Simulation summary

tetragonal AgYF4 in P4/mmm; DFT (LDA); E_f: -3.25 eV per atom
rhombohedral LaTlSeTe in R3m; DFT-r2SCAN; E_f: -1.51 eV per atom
tetragonal AgCu2PSe4 in I-42m; MS2 (remark: doubtful: it includes the strain energy of another functional's geometry); E_f: -0.06 eV per atom
Na3PS4 in Pmn21; DFT-PBEsol; E_f: -0.84 eV per atom
monoclinic CsSnH in P2_1/m; DFT-PBEsol; E_f: -0.25 eV per atom
tetragonal Pb4SSe2Te in P4mm; DFT (LDA); E_f: -0.53 eV per atom
tetragonal PdPt4Ni3 in I4/mmm; BEEF-vdW; E_f: -0.07 eV per atom
trigonal MgHgS2 in P3m1; AM05; E_f: -0.72 eV per atom
monoclinic AsSbSeTe2 in C2; DFT-PBEsol; E_f: 0.00 eV per atom
tetragonal HfTiNbGe in P4mm; PET-MAD-S 1.6 (machine-learned potential); E_f: -0.35 eV per atom
tetragonal Tl2VSCl5 in I4mm; DFT-HSE06; E_f: -1.03 eV per atom
monoclinic Ag2ZnGa2S5 in Cm; DFT-PBEsol; E_f: -0.56 eV per atom
orthorhombic MnP (manganese monophosphide) in Pnma; DFT-PBEsol; E_f: -0.74 eV per atom; vs observed: formation enthalpy = -23 kcal/mol (298 K)
ScPt2Pb in Cmcm; DFT-r2SCAN; E_f: -0.86 eV per atom
trigonal Al3B3Sb4As2 in P3m1; DFT-HSE06; E_f: 0.14 eV per atom
orthorhombic Fe4CoNi2 in Fmm2; N12 (remark: doubtful: it includes the strain energy of another functional's geometry); E_f: 0.02 eV per atom
monoclinic Al2Ga2SnO8 in C2/m; DFT-PBEsol; E_f: -2.34 eV per atom
Sr3Ca3SeTeS4 in C2; DFT-r2SCAN; E_f: -2.32 eV per atom
monoclinic ZrPt2S6 in C2/m; rev-vdW-DF2; E_f: -0.84 eV per atom
orthorhombic Sc2Cu4SiGeC2 in Amm2; DFT-HSE06; E_f: -0.02 eV per atom
RuPN in Cm; DFT-r2SCAN (remark: doubtful); E_f: -0.25 eV per atom
monoclinic C7H5As in Pc; r²SCAN+D3(BJ)-ATM; E_f: 0.25 eV per atom
monoclinic TaTi2W3Al2 in C2; PET-OMAD-S (machine-learned potential); E_f: -0.14 eV per atom
monoclinic As2Te5 in C2/m; RPA@r²SCAN (remark: doubtful: it includes the strain energy of another functional's geometry); E_f: 0.06 eV per atom
La4AgAuPb4 in Cm; BEEF-vdW (remark: doubtful: it includes the strain energy of another functional's geometry); E_f: -0.48 eV per atom
orthorhombic YCu4Ga in Cmmm; DFT-PBEsol; E_f: -0.32 eV per atom
trigonal In3Al3Sb4As2 in P3m1; DFT-r2SCAN; E_f: -0.29 eV per atom
monoclinic BaSnAs in P2_1/m; DFT-PBEsol (remark: doubtful: it relaxed to a cell whose proportions differ from the given one's by over 8%); E_f: -0.65 eV per atom
In2SeS in P-3m1; rev-vdW-DF2; E_f: -0.54 eV per atom
tetragonal CsRbPdH4 in I-4m2; DFT-HSE06; E_f: -0.35 eV per atom
rhombohedral PbIn2O4 in R-3m; r²SCAN+rVV10; E_f: -1.54 eV per atom
Y3GeC in Pm-3m; DFT-r2SCAN; E_f: -0.71 eV per atom